First-principles data

magnesium orthotellurate (Mg3TeO6) (R-3) | PBEsol | length of lattice vector a 8.610 Å | unit-cell parameter c 10.36 Å | ρ 4.442 g/cm³ | mean distance to the closest neighbouring atom 1.961 Å | average nearest-neighbor distance around Te (CN = 6) 1.933 Å; vs observed: a = 8.615, c = 10.315 Å (single crystal, X-ray diffraction), density 4.45 g/cm³ (single crystal, X-ray density, X-ray diffraction)